- Ti2Sn3S6Se4 [C2/m], sheet, 1 layer: TM density of states within about 0.2 eV of the Fermi energy 0.177 states/eV per atom